Simulation summary

| Crystal | Space group | Method | 400–700 nm absorption cross section per volume of a sphere in water in the small-particle limit [μm²/μm³] | 700–1350 nm absorption cross section per volume of a sphere in water in the small-particle limit [μm²/μm³] |
|---|---|---|---|---|
| Dy6FeTe2 | P-62m | r²SCAN+rVV10 | 20 | 6.2 |
| PdZn3 | Pmmn | r²SCAN | 23 | 2.8 |
| Au4CuGa3Y2 | P-4m2 | r²SCAN | 25 | 4.7 |
| MnFeIr4Ga2 | P4/mmm | r²SCAN | 9.4 | 3.6 |
| AlCu2Pd8 | C2/m | r²SCAN | 17 | 3.9 |
| Ba3Ge4Ni4 | Immm | r²SCAN | 27 | 6.3 |
| Ag2PPd6 | Fm-3m | r²SCAN | 21 | 6.0 |
| Ir2NiZn | Cm | r²SCAN | 11 | 3.3 |